DFT results

With RPA@PBEsol, we obtain for Al2B2Mn3 (Cmmm, no. 65) (no spin) (remark: doubtful: it includes the strain energy of another functional's geometry) an energy relative to the ferromagnetic start of 44.03 meV per Mn atom. With DFT-PBEsol, we obtain for MnPd8 (I4/mmm, no. 139) (spins alternating (001) planes) (remark: doubtful: the k-mesh, or the interpolation on it, may be too coarse) an energy relative to the ferromagnetic start of -38.69 meV per Mn atom. Calculations on C2Mn3Zn (P6_3/mmc, no. 194) (spins alternating (11-20) planes) with AM05 (remark: doubtful: it includes the strain energy of another functional's geometry) yield an energy relative to the ferromagnetic start of 104.9 meV per Mn atom. With DFT (LDA), we obtain for Mn3Si (Pm-3n) (spins alternating (111) planes) (remark: doubtful: it includes the strain energy of another functional's geometry) an energy relative to the ferromagnetic start of 4.88 meV per Mn atom.